Simulation summary

Crystal; Space group; Theory; Theoretical widest gap near the Fermi level [eV]; Theoretical gap between filled and empty levels [eV]
cadmium zinc tin oxide CdZn₃SnO₆; R3m; CAM-B3LYP; 4.257; 4.257